At the ωB97X-D3(BJ) level, gaseous CHF2CN⁻ (doublet, much stretched, anion of: difluoroacetonitrile) (remark: the ion is at best metastable) shows a smallest C–F separation of 1.356 Å, a smallest C–H separation of 1.076 Å, a r(C-C) of 1.392 Å and a smallest C–N separation of 1.168 Å.